DFT results

W(110)-(2×1)-O (0.5 ML, threefold hollow sites), reaction Mo(CO)6 → Mo(CO)5* + CO*, A = 1.13 nm², P = 10 Pa / transition-state theory on optB88-vdW//r²SCAN+rVV10 (remark: r2SCAN+rVV10 missed its lab check on sticking probabilities; a bond of the adsorbed molecule is much longer than in the gas) / Arrhenius activation energy for reaction from the adsorbed state (250 °C): 0.30 eV / common logarithm of the forward reaction rate coefficient (per second, from the adsorbed state) at 250 °C: 9.4 / log10 of the one-way (forward) rate per site in s⁻¹ at 250 °C, with no reverse reaction: 1.4
clean Cu(111) surface, reaction HfCp2Me2 → Hf(C5H5)2Me* + Me* (HfCp2Me2 = bis(cyclopentadienyl)dimethylhafnium) at a full inhibitor layer of 3-hexyne (bound by hexyne → C6H9* + ½ H2; 2.7 per nm²), cell footprint 1.48 nm² / optB88-vdW//r²SCAN+rVV10 (remark: not checked against measurements; a product has no bond to the surface, and might desorb; the inhibitors move aside, over an unknown barrier) / reaction energy from the separated reactants to the adsorbed products: 0.87 eV
amorphous HfO<sub>2</sub> with 6.7×10¹⁴ OH/cm², reaction [C3H7O]* + HfCl4 → Cl* + [C3H7O]HfCl3 at a full inhibitor layer of isopropanol (bound by iPrOH + OH* → C3H7O* + H2O; 5.0 per nm²), A = 1.19 nm², P = 10 Pa / transition-state theory on HSE06-D3(BJ)//r²SCAN+rVV10 (remark: not checked against measurements; from a constrained structure, not a true saddle; one patch of a glass that a learned potential made; other bonds change too; the top may be a constrained point on the way into the layer; with estimated vibrations) / Arrhenius activation energy for reaction from the adsorbed state (250 °C): 0.85 eV / common logarithm of the forward reaction rate coefficient (per second, from the adsorbed state) at 250 °C: 3.4 / common logarithm of the rate coefficient for the reverse process (per second) at 250 °C: 2.5 / base-10 logarithm of the reactive sticking coefficient, 250 °C: -8.6
clean Ru(0001) surface, reaction [C7H7N]H* + Ru(EtCp)2 → [C7H7N]Ru(EtCp)* + EtCpH (Ru(EtCp)2 = bis(ethylcyclopentadienyl)ruthenium) at a full inhibitor layer of p-toluidine (bound by toluidine → C7H8N* + ½ H2; 1.9 per nm²), A = 1.57 nm², P = 10 Pa / transition-state theory on r²SCAN+rVV10 (remark: not checked against measurements; with estimated vibrations) / common logarithm of the net per-site reaction rate in s⁻¹ at 150 °C, competition from other reactions ignored: -25.3 / common logarithm of the net per-site reaction rate in s⁻¹ at 250 °C, competition from other reactions ignored: -20.8 / common logarithm of the net per-site reaction rate in s⁻¹ at 350 °C, competition from other reactions ignored: -17.7